First-principles data

We ran GGA-PBEsol on zinc-blende SiGe and found that its volume is 21.5 Å³ per atom.